Computed values

orthorhombic CNTi₃W (Amm2, #38) / r2SCAN meta-GGA / formation energy -0.90 eV per atom
SrBi2ZrO6 (R-3) / DFT-LDA / formation energy -2.61 eV per atom
cubic AuSn₂ (Fm3̄m, #225) / OFR2 / formation energy -0.07 eV per atom [expt.: AuSn2 (ε, Pbca): formation enthalpy = -42.43 kJ/mol (273 K)]
tetragonal Ag₂KPSe₄ (I4̄2m, #121) / r2SCAN meta-GGA / formation energy -0.48 eV per atom
trigonal BSe (P3̄m1, #164) / HSE06 hybrid DFT (remark: doubtful: it includes the strain energy of another functional's geometry) / formation energy -0.22 eV per atom
trigonal Pt₂Se₃Te₃Ti (P3m1, #156) / r²SCAN+D3(BJ) / formation energy -0.55 eV per atom
Hg2TeSe (Pmn21) / HSE06+D3(BJ) / formation energy -0.19 eV per atom
WPdPt (Cmcm) / PET-OMat-S (machine-learned potential) / formation energy -0.23 eV per atom
orthorhombic Cu₂S₂SeSn (Cmc2₁, #36) / DFT (PBEsol) / formation energy -0.33 eV per atom
InAlPBi (Pmc21) / DFT (PBEsol) / formation energy -0.07 eV per atom
trigonal C₃Nb₂Ta₄ (P31m, #157) / r2SCAN meta-GGA / formation energy -0.70 eV per atom
orthorhombic ordered CdSe₀.₂Te₀.₈ (Imm2, #44) / r2SCAN meta-GGA / formation energy -0.60 eV per atom
monoclinic CdPSb (C2, #5) / HSE06 hybrid DFT (remark: doubtful: it includes the strain energy of another functional's geometry) / formation energy -0.07 eV per atom
orthorhombic Lu₂PRu (Amm2, #38) / BEEF-vdW / formation energy -0.88 eV per atom
orthorhombic Co₂W (Immm, #71) / PET-OMat-S (machine-learned potential) / formation energy 0.04 eV per atom
trigonal Hg₂MgSSe₂ (P3m1, #156) / DFT-LDA (remark: doubtful: it includes the strain energy of another functional's geometry) / formation energy -0.59 eV per atom